Simulation summary

At the LAK on r2SCAN geometries level, an O atom (bonded to 1 In, 1 Ga and 2 Zn; to 2 In, 1 Ga and 1 Zn without the defect; 3.90 Å from the defect) at an O vacancy holding two H (charge +2; as one H on metal and a hydroxyl; the missing O was bonded to 3 In; nearest metals In at 2.0 Å, In at 2.1 Å, In at 2.3 Å, Zn at 3.1 Å and In at 3.2 Å) in am-InGaZnO4 (remark: such values missed their lab check; a learned potential made the glass) shows a C_Q (e²qQ/h) of ¹⁷O of -3.68 MHz.

According to LAK on r2SCAN geometries, an O atom (bonded to 2 In, 1 Ga and 1 Zn; 3.15 Å from the defect) at interstitial H (charge -1; as a hydroxyl; nearest metals Zn at 2.5 Å, In at 2.7 Å, Ga at 2.8 Å, In at 2.8 Å and In at 3.0 Å) in non-crystalline In–Ga–Zn oxide with [In]:[Ga]:[Zn] = 1:3:2 (remark: such values missed their lab check; a learned potential made the glass; metals trap two of the electrons, and in HSE06 such forms are almost never as stable as charge +1; includes a lasting rearrangement of the glass) has a C_Q (e²qQ/h) of ¹⁷O of 3.49 MHz.

At the LAK on r2SCAN geometries level, an O atom (bonded to 2 In and 1 Ga at 1.79 to 2.20 Å) in non-crystalline In–Ga–Zn oxide with [In]:[Ga]:[Zn] = 2:1:3 (quenched, defect-free, sample ID 2) (remark: such values missed their lab check; a learned potential made the glass) shows a C_Q (e²qQ/h) of ¹⁷O of 4.48 MHz.

According to r2SCAN meta-GGA, an O atom (bonded to 4 In at 2.13 to 2.37 Å) in non-crystalline In–Ga–Zn oxide with [In]:[Ga]:[Zn] = 4:1:1 (quenched, defect-free, sample ID 2) (remark: such values missed their lab check; a learned potential made the glass) has a C_Q (e²qQ/h) of ¹⁷O of -2.60 MHz and an electric field gradient asymmetry parameter of 0.48.

At the LAK on r2SCAN geometries level, an O atom (bonded to 3 In; 3.92 Å from the defect) at interstitial H (charge -1; as H on metal; nearest metals In at 1.9 Å, In at 1.9 Å, In at 2.6 Å, In at 2.6 Å and In at 3.8 Å) in am-In2O3 (remark: such values missed their lab check; a learned potential made the glass; usually not the lowest form at this charge) shows a C_Q (e²qQ/h) of ¹⁷O of 4.80 MHz.

At the HSE06 on r2SCAN geometries level, an O atom (bonded to 1 Ga and 2 Zn; 3.65 Å from the defect) at interstitial H (charge -1; as H on metal; nearest metals Ga at 1.6 Å, Zn at 2.4 Å, Ga at 3.0 Å, Ga at 3.2 Å and Zn at 3.3 Å) in non-crystalline Ga-Zn oxide of metal composition Ga:Zn = 1:1 (remark: such values missed their lab check; a learned potential made the glass; usually not the lowest form at this charge) shows a C_Q (e²qQ/h) of ¹⁷O of 5.26 MHz.

At the LAK on r2SCAN geometries level, an O atom (bonded to 2 In and 1 Zn; 3.10 Å from the defect) at an O vacancy (charge +2; the missing O was bonded to 4 Zn; nearest metals Zn at 2.4 Å, Zn at 2.5 Å, Zn at 2.6 Å, Zn at 2.6 Å and Zn at 3.3 Å) in non-crystalline In-Zn oxide of metal composition In:Zn = 1:3 (remark: such values missed their lab check; a learned potential made the glass; includes a lasting rearrangement of the glass) shows a C_Q (e²qQ/h) of ¹⁷O of 3.49 MHz.

At the HSE06 on r2SCAN geometries level, an O atom (bonded to 3 In and 1 Zn at 2.06 to 2.36 Å) in non-crystalline In–Ga–Zn oxide with [In]:[Ga]:[Zn] = 3:1:1 (quenched, defect-free, sample ID 1) (remark: such values missed their lab check; a learned potential made the glass) shows a C_Q (e²qQ/h) of ¹⁷O of 2.21 MHz.